We ran HSE06 + spin-orbit coupling on Cu<sub>2</sub>ZnGeSe<sub>2</sub>S<sub>2</sub> (Fmm2) and found that its undoped carriers of each sign (600 K) is 3.3e+14 per cm³ and its undoped carriers of each sign (900 K) is 3.3e+16 per cm³.

We ran r2SCAN+rVV10 on In<sub>7</sub>AlSb<sub>8</sub> (F-43m) (evaluated at temperature T = 300 K) and found that its median free path (heat carriers) is 260 nm, its median speed (heat carriers) is 1.9 km/s and its median lifetime (heat carriers) is 130 ps.

When Bi<sub>3</sub>CoO<sub>7</sub> (Ama2) is calculated with r2SCAN+U, the largest shear thickness coupling k2 is 2.0 %, the largest clamped film e31f is 0.60 C/m² and the largest harvesting figure is 1.2 GPa.

We ran r2SCAN+rVV10 on HgCd<sub>4</sub>Te<sub>5</sub> (R3m) (evaluated at temperature T = 300 K) and found that its frequency below which heat is carried in 100 nm grains (50%) is 34 cm-1 and its frequency below which heat is carried in 100 nm grains (90%) is 81 cm-1.

When ZnMnF<sub>6</sub> (P-31c) (evaluated at temperature T = 600 K) is calculated with r2SCAN+U, the frequency below which heat is carried (50%) is 59 cm-1 and the frequency below which heat is carried (90%) is 213 cm-1.

When F₆RuSr (P1̄) is calculated with DFT-r2SCAN, the mean on site force constant (Sr) is 65 N/m, the mean on site force constant (Ru) is 725 N/m and the mean on site force constant (F) is 141 N/m.

We ran r2SCAN+rVV10 on Sr<sub>3</sub>Ca<sub>3</sub>TiS<sub>8</sub> (R-3m) (evaluated at temperature T = 600 K) and found that its lattice thermal conductivity is 2.0 W/(m K), its isotopically pure lattice thermal conductivity is 2.0 W/(m K), its lattice thermal conductivity in 100 nm grains is 1.5 W/(m K), its lattice thermal diffusivity is 1.3 mm²/s, its isochoric heat capacity is 1.60 MJ/(m³ K) and its heat capacity weighted anharmonic linewidth percent of frequency is 3.8.

When hole transport in B2 CsAu is calculated with r2SCAN + spin-orbit coupling, the Seebeck coefficient at 900 K (doping 1e+18 per cm³) is 453 μV/K, the Seebeck coefficient at 900 K (doping 1e+19 per cm³) is 261 μV/K and the Seebeck coefficient at 900 K (doping 1e+20 per cm³) is 106 μV/K.

We ran r2SCAN + spin-orbit coupling on electrons in Sr6GaN5 (P63/mcm) (remark: The undoped crystal's own electrons and holes change the coefficient by 10 μV/K or more up to 10¹⁸ per cm³ at 600 K and up to 10¹⁹ at 900 K, and the second set's often at heavier doping and lower temperature too. Those values hang on the gap, and on giving electrons and holes the same relaxation time. r2SCAN usually makes a gap too narrow. HSE06 gives these bands a gap of 1.17 eV) and found that its Seebeck coefficient at 900 K (doping 1e+18 per cm³) is -308 μV/K, its Seebeck coefficient at 900 K (doping 1e+19 per cm³) is -281 μV/K and its Seebeck coefficient at 900 K (doping 1e+20 per cm³) is -136 μV/K.

We ran r2SCAN + spin-orbit coupling on MoSi2-type OsAl<sub>2</sub> (remark: The undoped crystal's own electrons and holes change the coefficient by 10 μV/K or more up to 10¹⁸ per cm³ at 600 K and up to 10¹⁹ at 900 K, and the second set's often at heavier doping and lower temperature too. Those values hang on the gap, and on giving electrons and holes the same relaxation time. HSE06 gives these bands a gap of 1.05 eV) and found that its undoped Seebeck coefficient (a, 300 K) is 260 μV/K, its undoped Seebeck coefficient (a, 600 K) is 148 μV/K, its undoped Seebeck coefficient (a, 900 K) is 119 μV/K, its undoped Seebeck coefficient (c, 300 K) is 591 μV/K, its undoped Seebeck coefficient (c, 600 K) is 309 μV/K and its undoped Seebeck coefficient (c, 900 K) is 211 μV/K.

We ran HSE06 + spin-orbit coupling on electrons in HfZrTiNi3PdAs4 (Pm) and found that its Seebeck coefficient at 300 K (doping 1e+18 per cm³) is -5 μV/K, its Seebeck coefficient at 300 K (doping 1e+19 per cm³) is -5 μV/K, its Seebeck coefficient at 300 K (doping 1e+20 per cm³) is -10 μV/K and its Seebeck coefficient at 300 K (doping 1e+21 per cm³) is -46 μV/K.

When BaTe2 (I4/mcm) is calculated with DFT-r2SCAN, the band gap's slope at 300 K (by vibrations at a fixed lattice) is -0.35 meV/K, the band gap's zero point shift (by vibrations at a fixed lattice) is -57 meV and the band gap's shift at 300 K (by vibrations at a fixed lattice) is -132 meV.

When Sr<sub>3</sub>Ge<sub>2</sub>O<sub>7</sub> (I4/mmm) (evaluated at temperature T = 600 K) is calculated with DFT-r2SCAN, the frequency below which heat is carried in 100 nm grains (50%) is 100 cm-1 and the frequency below which heat is carried in 100 nm grains (90%) is 380 cm-1.

When Ba<sub>2</sub>InSbS<sub>5</sub> (Cmc2<sub>1</sub>) is calculated with DFT-r2SCAN, the powder d is 4.88 pm/V, the largest d with pump and harmonic polarised alike is 7.13 pm/V and the Miller ratio is 0.030 pm/V.

We ran DFT-r2SCAN on BaF (Fddd) and found that its mean phonon frequency (Ba) is 79 cm-1 and its mean phonon frequency (F) is 188 cm-1.

We ran DFT-r2SCAN on HoB12 (Fm-3m) and found that its plasma energy is 5.4 eV, its root mean square Fermi speed is 1.11 ×10⁶ m/s, its states of both spins at Fermi level is 0.07 per eV per atom, its electron phonon coupling lambda is 0.29, its transport electron phonon coupling is 0.32 and its phonon energy below which half of the transport coupling lies is 38 meV.

We ran r2SCAN+rVV10 on CuCr2Te4 (Fd-3m) and found that its rms displacement along one axis at 298 K (Cu) is 0.104 Å, its rms displacement along one axis at 298 K (Cr) is 0.093 Å and its rms displacement along one axis at 298 K (Te) is 0.093 Å.

When Cu<sub>2</sub>NiF<sub>5</sub> (Cmcm) (evaluated at temperature T = 300 K) is calculated with r2SCAN+U (remark: metallic, and in good metals electrons carry most of the heat; the lattice part leaves out scattering by electrons, so may be too high), the lattice thermal conductivity within one 100 nm grain (a) is 2.8 W/(m K), the lattice thermal conductivity within one 100 nm grain (b) is 1.3 W/(m K) and the lattice thermal conductivity within one 100 nm grain (c) is 2.0 W/(m K).

We ran HSE06 + spin-orbit coupling on Cu<sub>2</sub>O (Imma) and found that its undoped conductivity over relaxation time (a, 600 K) is 0.0058 ×10¹⁸ per Ω m s, its undoped conductivity over relaxation time (a, 900 K) is 0.15 ×10¹⁸ per Ω m s, its undoped conductivity over relaxation time (b, 600 K) is 0.0047 ×10¹⁸ per Ω m s, its undoped conductivity over relaxation time (b, 900 K) is 0.12 ×10¹⁸ per Ω m s, its undoped conductivity over relaxation time (c, 600 K) is 0.0013 ×10¹⁸ per Ω m s and its undoped conductivity over relaxation time (c, 900 K) is 0.035 ×10¹⁸ per Ω m s.

We ran DFT-r2SCAN on Sm<sub>3</sub>Ga (Pm-3m) and found that its plasma energy is 4.0 eV, its root mean square Fermi speed is 0.38 ×10⁶ m/s, its coupling weighted logarithmic mean phonon energy is 6.7 meV, its coupling weighted root mean square phonon energy is 8.3 meV, its lambda times mean square phonon energy is 100 meV² and its phonon energy below which half of lambda lies is 7.0 meV.

We ran r2SCAN + spin-orbit coupling on holes in C₇H₇CaNO₆ (C2/c) (remark: The holes are so heavy that they may hop rather than move in bands, which the calculation assumes) and found that its Seebeck coefficient at 900 K (doping 1e+18 per cm³) is 842 μV/K, its Seebeck coefficient at 900 K (doping 1e+19 per cm³) is 644 μV/K, its Seebeck coefficient at 900 K (doping 1e+20 per cm³) is 446 μV/K and its Seebeck coefficient at 900 K (doping 1e+21 per cm³) is 248 μV/K.

When hole transport in double perovskite Ba<sub>2</sub>HoSbO<sub>6</sub> is calculated with r2SCAN + spin-orbit coupling, the Seebeck coefficient at 300 K (doping 1e+18 per cm³) is 749 μV/K, the Seebeck coefficient at 300 K (doping 1e+19 per cm³) is 551 μV/K, the Seebeck coefficient at 300 K (doping 1e+20 per cm³) is 354 μV/K and the Seebeck coefficient at 300 K (doping 1e+21 per cm³) is 166 μV/K.

We ran DFT-r2SCAN on melilite-type Sr<sub>2</sub>ZnGe<sub>2</sub>OS<sub>6</sub> and found that its rms displacement along one axis at 0 K (Sr) is 0.046 Å, its rms displacement along one axis at 0 K (Zn) is 0.047 Å, its rms displacement along one axis at 0 K (Ge) is 0.040 Å, its rms displacement along one axis at 0 K (O) is 0.063 Å and its rms displacement along one axis at 0 K (S) is 0.054 Å.

We ran DFT-r2SCAN on CsNa<sub>3</sub>P<sub>4</sub>O<sub>12</sub>·4H<sub>2</sub>O (Imm2) and found that its electronic permittivity is 2.20, its ionic permittivity is 3.14, its refractive index is 1.48, its birefringence is 0.017, its reflectance below the gap is 0.038 and its electronic polarisability is 26.5 Å³ per formula unit.

When Na<sub>2</sub>CuP<sub>4</sub>O<sub>12</sub> (C2/c) is calculated with r2SCAN and HSE06, the electronic permittivity is 2.40, the ionic permittivity is 3.66, the refractive index is 1.55, the birefringence is 0.040, the reflectance below the gap is 0.046 and the electronic polarisability is 18.4 Å³ per formula unit.

When BaZn<sub>2</sub> (C2/c) is calculated with DFT-r2SCAN, the electron phonon coupling lambda is 0.74, the three lowest branches share of lambda is 50 %, the superconducting temperature is 2.0 K, the superconducting temperature anisotropic is 2.0 K, the superconducting temperature by McMillan's formula is 2.2 K and the superconducting temperature by Allen and Dynes formula is 2.3 K.

When hole transport in Bi<sub>3</sub>ScS<sub>6</sub> (P2<sub>1</sub>/m) is calculated with HSE06 + spin-orbit coupling, the Seebeck coefficient at 900 K (doping 1e+18 per cm³) is 593 μV/K, the Seebeck coefficient at 900 K (doping 1e+19 per cm³) is 469 μV/K, the Seebeck coefficient at 900 K (doping 1e+20 per cm³) is 277 μV/K and the Seebeck coefficient at 900 K (doping 1e+21 per cm³) is 120 μV/K.

We ran DFT-r2SCAN on FeAs2 (Pnnm) (at 300 K) and found that its lattice thermal conductivity is 38 W/(m K), its isotopically pure lattice thermal conductivity is 38 W/(m K), its lattice thermal conductivity in 100 nm grains is 23 W/(m K), its lattice thermal diffusivity is 15 mm²/s, its isochoric heat capacity is 2.49 MJ/(m³ K) and its heat capacity weighted anharmonic linewidth percent of frequency is 0.29.

We ran DFT-r2SCAN on Na<sub>5</sub>Sm<sub>4</sub>Si<sub>4</sub>O<sub>16</sub>F (I-4) (remark: signs depend on the cell's orientation) and found that its electrons' part of the Pockels coefficient (r63) is 0.00 pm/V, its electrons' part of the Pockels coefficient (r41) is 0.00 pm/V, its electrons' part of the Pockels coefficient (r51) is 0.09 pm/V and its electrons' part of the Pockels coefficient (r13) is 0.10 pm/V.

When antiperovskite Co<sub>3</sub>InN is calculated with DFT-PBEsol, the resistivity at 300 K is 29 μΩ cm.

We ran DFT-HSE06 on MnSnS<sub>4</sub> (P2/m) and found that its electronic permittivity is 9.64, its refractive index is 3.11, its birefringence is 1.342, its reflectance below the gap is 0.263 and its electronic polarisability is 22.4 Å³ per formula unit.

When Cs<sub>2</sub>MnV<sub>2</sub>O<sub>6</sub>Br<sub>2</sub> (Cmm2) is calculated with r2SCAN+U, the switching barrier upper bound is 195 meV/atom, the polar well depth upper bound is 36.2 meV/atom and the non-polar reference's energy above the crystal is 36.2 meV/atom.